Computed values

| compound | symmetry | functional | result |
|---|---|---|---|
| platinum gold chloride (PtAuCl₄) | P-1 | r²SCAN+rVV10 shifted to the HSE06 gap | direct absorption at 589 nm 14 per μm |
| lithium chromium vanadium oxide (Li₃CrV₄O₈) | C2/m | r²SCAN+U shifted to the HSE06 gap | direct absorption at 589 nm 9.6 per μm |
| rubidium lead tin selenide (Rb₂PbSn₂Se₄) | C2/m | r²SCAN+rVV10 shifted to the HSE06 gap | direct absorption at 589 nm 19 per μm; efficiency of an ideal solar cell 0.5 μm thick by direct absorption 29.0 % |
| C₂₀H₁₈Fe₃N₄O₁₈ | P-1 | r²SCAN+rVV10 shifted to the HSE06 gap | direct absorption at 589 nm 13 per μm |
| rubidium gold telluride (RbAuTe₂) | P4/mbm | r²SCAN+rVV10 shifted to the HSE06 gap | direct absorption at 589 nm 31 per μm |
| rubidium indium tantalum bromide (RbIn₂TaBr₈) | P2/m | r²SCAN+rVV10 shifted to the HSE06 gap | direct absorption at 589 nm 21 per μm |
| cesium silver yttrium bromide (CsAgYBr₆) | C2 | r²SCAN+rVV10 shifted to the HSE06 gap | direct absorption at 589 nm 16 per μm |
| silver palladium platinum fluoride (AgPdPtF₆) | P4₂nm | r²SCAN shifted to the HSE06 gap | direct absorption at 589 nm 26 per μm |
| UBr₂Cl | Cmcm | r²SCAN+rVV10 shifted to the HSE06 gap | direct absorption at 589 nm 6.2 per μm |
| sodium lithium copper oxide (NaLi₂Cu₂O₄) | C2/m | r²SCAN shifted to the HSE06 gap | direct absorption at 589 nm 17 per μm |
| AgIrF7 | Pnma | r²SCAN shifted to the HSE06 gap | direct absorption at 589 nm 36 per μm |
| barium hafnium sulfide (BaHfS₃) | C2/m | r²SCAN+rVV10 shifted to the HSE06 gap | direct absorption at 589 nm 13 per μm |
| C₁₁H₈Cl₄N₃ORe | P-1 | r²SCAN+rVV10 shifted to the HSE06 gap | direct absorption at 589 nm 9.3 per μm |
| K₄Ru₂OBr₁₀ | I4/mmm | r²SCAN+rVV10 shifted to the HSE06 gap | direct absorption at 589 nm 16 per μm |
| WO₂F | C2/c | r²SCAN+U shifted to the HSE06 gap | direct absorption at 589 nm 35 per μm |
| Bi2Se4Cl7 | P-1 | r²SCAN+rVV10 shifted to the HSE06 gap | direct absorption at 589 nm 6.0 per μm; efficiency of an ideal solar cell 0.5 μm thick by direct absorption 28.5 % |
| Na6PtAs2 | R-3m | r²SCAN shifted to the HSE06 gap | direct absorption at 589 nm 20 per μm |
| calcium bismuth oxide (CaBiO₃) | C2/m | r²SCAN shifted to the HSE06 gap | direct absorption at 589 nm 6.5 per μm |
| KAgSe2 | C2/c | r²SCAN+rVV10 shifted to the HSE06 gap | direct absorption at 589 nm 13 per μm |
| C₁₃H₁₃N₃O₃ | P-1 | r²SCAN+rVV10 shifted to the HSE06 gap | direct absorption at 589 nm 7.3 per μm |
| Fe2(O2)F5 | Imma | r²SCAN+U shifted to the HSE06 gap | direct absorption at 589 nm 11 per μm |
| lithium neptunium sulfide (Li₄NpS₅) | I4/m | r²SCAN shifted to the HSE06 gap | direct absorption at 589 nm 14 per μm; efficiency of an ideal solar cell 0.5 μm thick by direct absorption 29.3 % |
| strontium tungsten oxide (SrW₂O₆) | C2/m | r²SCAN+U shifted to the HSE06 gap | direct absorption at 589 nm 5.7 per μm |
| RbRhTeO₆ | P312 | r²SCAN shifted to the HSE06 gap | direct absorption at 589 nm 8.0 per μm |
| C₄₂H₂₄N₄ | P-1 | r²SCAN+rVV10 shifted to the HSE06 gap | direct absorption at 589 nm 26 per μm |
| SrAg₂TeO₆ | P2₁/c | r²SCAN shifted to the HSE06 gap | direct absorption at 589 nm 70 per μm |
| chromium tin oxide (CrSnO₄) | C2/m | r²SCAN+U shifted to the HSE06 gap | direct absorption at 589 nm 11 per μm |
| rubidium sodium barium fluoride (Rb₂Na₂BaF₇) | C2/m | r²SCAN shifted to the HSE06 gap | direct absorption at 589 nm 25 per μm |
| francium copper chloride (FrCu₂Cl₆) | C2/m | r²SCAN+rVV10 shifted to the HSE06 gap | direct absorption at 589 nm 27 per μm |
| C₂₀H₁₀N₄O₂ | P-1 | r²SCAN+rVV10 shifted to the HSE06 gap | direct absorption at 589 nm 10 per μm |
| BaFeCr2O8 | P-1 | r²SCAN+U shifted to the HSE06 gap | direct absorption at 589 nm 4.9 per μm |
| cesium rubidium ruthenium sulfide (CsRbRu₂S₄) | Cm | r²SCAN+rVV10 shifted to the HSE06 gap | direct absorption at 589 nm 18 per μm |